{"formula": "Fe3Al", "sg": "Fm-3m", "case": "(110) surface, 8.1 Å film", "xc": "EAM (force field)", "surface energy [J/m2]": 1.47}
{"formula": "HfTa₄C₅ (tetratantalum hafnium pentacarbide)", "sg": "C2/m, no. 12", "case": "(100) slab, 13.7 Å film", "xc": "PET-MAD-S 1.6 (machine-learned potential)", "surface energy [J/m2]": 3.74}
{"formula": "Hf₂Si (dihafnium silicide)", "sg": "I4/mcm, no. 140", "case": "(101) slab, 8.0 Å film", "xc": "PET-OMAD-S (machine-learned potential)", "surface energy [J/m2]": 2.17}
{"formula": "rutile tin(IV) oxide", "case": "(001) slab, 4.8 Å film", "xc": "r2SCAN", "remark": "doubtful: it includes the strain energy of another functional's geometry", "surface energy [J/m2]": 2.40}
{"formula": "CsCl-type CsH", "sg": "Pm-3m", "case": "(110) surface, 21.8 Å film", "xc": "PBEsol", "remark": "doubtful: it includes the strain energy of another functional's geometry", "surface energy [J/m2]": 0.19}
{"formula": "ordered Ta₀.₈Nb₀.₂C", "sg": "C2/m, no. 12", "case": "(100) slab, 13.7 Å film", "xc": "r2SCAN", "remark": "doubtful: it includes the strain energy of another functional's geometry", "surface energy [J/m2]": 3.40}
{"formula": "ordered Ga₀.₅Al₀.₅P", "sg": "P3m1, no. 156", "case": "(112̄0) slab, 7.7 Å film", "xc": "PBEsol", "surface energy [J/m2]": 0.83}
{"formula": "GaIn₂Sb₃", "sg": "Imm2, no. 44", "case": "(100) slab, 6.8 Å film", "xc": "AM05", "remark": "doubtful: it includes the strain energy of another functional's geometry", "surface energy [J/m2]": 0.45}
{"formula": "NiFe₃", "sg": "Cmmm, no. 65", "case": "(010) slab, 7.8 Å film", "xc": "PBEsol", "surface energy [J/m2]": 2.61}
{"formula": "CdMg₂O₃", "sg": "P3̄m1, no. 164", "case": "(101̄0) slab, 7.9 Å film", "xc": "PET-OMat-S (machine-learned potential)", "surface energy [J/m2]": 2.16}
{"formula": "L11 CuNi", "case": "(112̄0) slab, 6.2 Å film", "xc": "MACE-MPA-0 (machine-learned potential)", "surface energy [J/m2]": 2.05}
{"formula": "SnAg₂BaS₄", "sg": "I222, no. 23", "case": "(010) slab, 10.7 Å film", "xc": "r²SCAN+rVV10", "remark": "doubtful: it includes the strain energy of another functional's geometry", "surface energy [J/m2]": 0.43}
{"formula": "PrSbTe", "sg": "P4/nmm, no. 129", "case": "(100) slab, 4.3 Å film", "xc": "PBEsol", "surface energy [J/m2]": 0.65}
{"formula": "AlIn₂As₃", "sg": "P3m1, no. 156", "case": "(112̄0) slab, 8.5 Å film", "xc": "LDA", "remark": "doubtful: it includes the strain energy of another functional's geometry", "surface energy [J/m2]": 0.66}
{"formula": "thortveitite-type indium pyrosilicate", "case": "(110) slab, 15.7 Å film", "xc": "PBEsol", "remark": "doubtful: it includes the strain energy of another functional's geometry", "surface energy [J/m2]": 0.96}
{"formula": "Sr2ZrTiO6", "sg": "I4/m", "case": "(100) surface, 11.2 Å film", "xc": "PBEsol", "surface energy [J/m2]": 1.10}
{"formula": "Ag₃In", "sg": "I4/mmm, no. 139", "case": "(100) slab, 6.3 Å film", "xc": "PBE+D4", "remark": "doubtful: it includes the strain energy of another functional's geometry", "surface energy [J/m2]": 1.16}
{"formula": "AlN (aluminium nitride)", "sg": "Fm3̄m, no. 225", "case": "(110) slab, 22.9 Å film", "xc": "r2SCAN", "remark": "doubtful: it includes the strain energy of another functional's geometry", "surface energy [J/m2]": 3.54}
{"formula": "tetragonal tungsten silicide", "case": "(001) slab, 3.9 Å film", "xc": "LDA", "surface energy [J/m2]": 2.72}
{"formula": "ordered CdS₀.₅Se₀.₅", "sg": "R3̄m, no. 166", "case": "(112̄0) slab, 4.0 Å film", "xc": "optB86b-vdW", "remark": "doubtful: it includes the strain energy of another functional's geometry", "surface energy [J/m2]": 0.56}
{"formula": "ZrCu2Cd", "sg": "Fm-3m", "case": "(110) surface, 6.8 Å film", "xc": "SevenNet-0 (machine-learned potential)", "surface energy [J/m2]": 1.28}
{"formula": "fluorite-type cobalt disilicide", "case": "(110) slab, 5.6 Å film", "xc": "r2SCAN", "surface energy [J/m2]": 1.92}
{"formula": "CdPb₂S₂Se", "sg": "P3̄m1, no. 164", "case": "(101̄0) slab, 3.6 Å film", "xc": "PW91", "remark": "doubtful: it includes the strain energy of another functional's geometry", "surface energy [J/m2]": 0.38}
{"formula": "L11 silver antimony ditelluride", "case": "(112̄0) slab, 4.3 Å film", "xc": "PET-OMAD-S (machine-learned potential)", "surface energy [J/m2]": 0.28}
{"formula": "InAl2P2As", "sg": "Imm2", "case": "(010) surface, 12.0 Å film", "xc": "MACE-MPA-0+D3(BJ) (machine-learned potential)", "surface energy [J/m2]": 1.05}
{"formula": "NaCl-type baria", "case": "(001) slab, 16.8 Å film", "xc": "PET-MAD-S 1.6 (machine-learned potential)", "surface energy [J/m2]": 0.44}
{"formula": "MnKS₂", "sg": "C2/c, no. 15", "case": "(001) slab, 7.3 Å film", "xc": "PBE", "surface energy [J/m2]": 0.54}
{"formula": "ZrNbN₂", "sg": "P6̄m2, no. 187", "case": "(112̄0) slab, 4.6 Å film", "xc": "PET-MAD-S 1.6 (machine-learned potential)", "surface energy [J/m2]": 2.70}
{"formula": "CrSr₃N₃", "sg": "P6₃/m, no. 176", "case": "(0001) slab, 7.9 Å film", "xc": "SevenNet-0 (machine-learned potential)", "surface energy [J/m2]": 0.33}
{"formula": "ordered HfTa₀.₅Nb₀.₅C₂", "sg": "C2/m, no. 12", "case": "(010) slab, 4.8 Å film", "xc": "AM05", "remark": "doubtful: it includes the strain energy of another functional's geometry", "surface energy [J/m2]": 3.85}
{"formula": "rock-salt TaC", "sg": "Fm-3m", "case": "(001) surface, 6.7 Å film", "xc": "PET-MAD-S 1.6 (machine-learned potential)", "surface energy [J/m2]": 1.58, "experimental value": "TaC (phase not stated): mean surface energy = 1.29 J/m² (1373 K)"}
{"formula": "hexagonal trisodium bismuthide", "sg": "P6₃/mmc, no. 194", "case": "(0001) slab, 8.4 Å film", "xc": "LDA", "remark": "doubtful: it includes the strain energy of another functional's geometry", "surface energy [J/m2]": 0.43}